| Formula | Symmetry | Case | Functional | Result |
|---|---|---|---|---|
| baddeleyite-type hafnium oxide | - | defect pair of substitutional tin on the hafnium site and substitutional tungsten on the hafnium site (Sn(Hf)–W(Hf)), -2 charge state, S = 1, near-C1 symmetry | r2SCAN on HSE06 geometries | net spin magnetization summed over all Hf sites 0.09 electrons; net spin magnetization summed over all O sites 0.46 electrons; net spin magnetization summed over all Sn sites 0.00 electrons; net spin magnetization summed over all W sites 1.44 electrons |
| HfZrO4 (HZO) | Pc | defect pair of substitutional tungsten on the hafnium site and an oxygen self-interstitial (W(Hf)–O(i)), polar orthorhombic structure, Hf and Zr in alternate (001) atomic planes, charge -2, spin quantum number 1, close to C1 point symmetry | HSE06 | net spin magnetization summed over all Hf sites 0.02 electrons; net spin magnetization summed over all O sites 0.40 electrons; net spin magnetization summed over all W sites 1.53 electrons; net spin magnetization summed over all Zr sites 0.04 electrons |
| hafnon (hafnium silicate) | - | defect pair of substitutional phosphorus on the silicon site and substitutional yttrium on the hafnium site (P(Si)–Y(Hf)), q = +1, S = 1/2, approximate Cs symmetry | r2SCAN on HSE06 geometries | net spin magnetization summed over all Hf sites -0.03 electrons; net spin magnetization summed over all O sites 1.05 electrons; net spin magnetization summed over all P sites 0.00 electrons; net spin magnetization summed over all Si sites -0.03 electrons; net spin magnetization summed over all Y sites 0.00 electrons |